First-principles data

[PET-OMAD-S (machine-learned potential)] B2 C2 Sr1 [I4/mcm]: bulk modulus = 133 GPa
[PET-OMAD-S (machine-learned potential)] defect zinc-blende Si₃P₄: bulk modulus = 72 GPa
[GGA-PBEsol] LaNi4Ge [Cmmm]: bulk modulus = 149 GPa
[SevenNet-l3i5 (machine-learned potential)] Ge1 Hf1 O8 Sn2 [Cmm2]: bulk modulus = 191 GPa
[r²SCAN] Ti-Fe-Co-Al compound TiFeCoAl [F4̄3m]: bulk modulus = 207 GPa
[GGA-PBEsol] W-Co compound WCo [P4/mmm]: bulk modulus = 309 GPa
[PET-OMAD-S (machine-learned potential)] calcium gallium selenide (CaGa₂Se₄) [I422]: bulk modulus = 36 GPa
[GGA-PBEsol] Hf-Ta-V compound Hf₅Ta₃V₄ [I4mm]: bulk modulus = 145 GPa
[GGA-PBEsol] Ba4Sn3O10 [I4/mmm]: bulk modulus = 130 GPa
[HISS] Co-Ni-Cu-Al compound CoNiCuAl₂ [P3m1]: bulk modulus = 149 GPa
[SevenNet-l3i5 (machine-learned potential)] SrPd2Al [P63/mmc]: bulk modulus = 65 GPa
[GGA-PBEsol] Cs1 O8 P2 Rb2 Sc1 [P3̄m1]: bulk modulus = 67 GPa
[GGA-PBEsol] rubidium silver gallium fluoride (RbAgGaF₆) [C2]: bulk modulus = 29 GPa
[HSE] platinum indium silicide (Pt₆InSi) [P4/mmm]: bulk modulus = 237 GPa
[GGA-PBEsol] Pt-In-Ga compound Pt₅InGa [P4/mmm]: bulk modulus = 207 GPa
[HSE06+D3(BJ)] InGaSe2I2 [Cm]: bulk modulus = 19 GPa
[GGA-PBEsol] ordered SrTe₀.₂₅Se₀.₇₅ [P4/mmm]: bulk modulus = 42 GPa
[GGA-PBEsol] lanthanum copper oxide (LaCuO₂) [C2/m]: bulk modulus = 110 GPa [lab value: LaCuO2 (delafossite, R-3m): bulk modulus = 154 GPa (powder, 298 K, 3rd-order Birch-Murnaghan fit, high-pressure XRD)]
[LDA] F1 Mn1 Te1 [P3m1] (remark: not the ground state): bulk modulus = 52 GPa
[GGA-PBEsol] double perovskite Ca₂LaTaO₆: bulk modulus = 133 GPa
[SevenNet-l3i5+D3(BJ) (machine-learned potential)] C1 Cl2 La2 [P3̄m1]: bulk modulus = 44 GPa
[MACE-MPA-0 (machine-learned potential)] As2 S1 Sc3 [P3̄m1]: bulk modulus = 84 GPa
[GGA-PBEsol] Zn3TeN4 [I-42m]: bulk modulus = 149 GPa
[PET-OMat-S (machine-learned potential)] cadmium mercury zinc sulfide (CdHg₄Zn₃S₈) [R3m]: bulk modulus = 55 GPa